{"formula": "corundum (Al2O3)", "case": "Hf at the Al position (HfAl), μ_tot(q = +1) = 0 μB, μ_tot(q = 0) = 1 μB", "xc": "HSE06", "donor level (0/+) above Ev [eV]": 6.78, "donor level (0/+) below Ec [eV]": 1.34}